Calculated properties

According to HSE06+D3(BJ), a bismuth substitutional on selenium (site 4 of 4) in Pt3TeSSe4 (P3m1) (site fraction 1/16) has a substitution energy of 0.1 eV.

According to PET-OMat-S (machine-learned potential), As substituting for Sn in antiperovskite Sr3SnO (Pm-3m) (1 in 7) has a substitution energy of -0.2 eV.

According to r2SCAN+rVV10, the TaNiGe(100) surface (Pnma) (slab thickness = 12.4 Å) has a vacuum work function of 4.9 eV.

According to DFT (r2SCAN), the SnGe4S2Se3(11-20) surface (R3m) (slab thickness = 7.8 Å) (remark: doubtful: it includes the strain energy of another functional's geometry) has an E_surf of 0.1 J m⁻².

According to DFT (LDA), 1T-VS2 (P-3m1) has a DOS within ~0.4 eV of EF of 0.646 states/eV per atom, a spin polarization near EF of 4.91 % and a maximum local spin moment of 0.481 Bohr magnetons.

At the DFT (r2SCAN) level, Rb2SrZn2Se2S2 (Cm) (remark: doubtful) shows a direction-averaged hole mass mh (harmonic mean) of 0.946 m_e.

At the DFT (r2SCAN) level, a neutral Te-on-Sn antisite (site 1 of 2) in PbSn2HgTe4 (P2/m) (32-atom cell) shows an average outward displacement of the defect's nearest neighbors of 0.014 angstrom and a maximum host-atom displacement Δr_max of 0.097 angstrom.

According to BLYP, a neutral Ni-on-Sn antisite in Y6NiSn2 (P-62m) (27-atom cell, from the pure elements) (remark: doubtful: it includes the strain energy of another functional's geometry) has an E_form of 0.5 eV.

At the HISS level, a (100)-cut slab of ZrS (thickness ~9 Å, Se replacing the outermost S atoms) shows a calculated energy band gap of 0.0 eV.

According to mBEEF, the PtAuGa2(110) surface (Pmc2_1) (slab thickness = 9.3 Å) has a DOS within ~0.2 eV of EF of 0.290 states/eV per atom.

According to DFT (LDA), neutral antisite barium on the lead sublattice in BaPbCl4 (P4/mmm) (supercell of 24 atoms) has a calculated largest gap near EF of 3.460 eV and a calculated HOMO-LUMO gap of 3.460 eV.

At the MVS level, the ScNbSi(100) surface (P4/nmm) (slab thickness = 5.8 Å) shows a vacuum work function of 3.7 eV.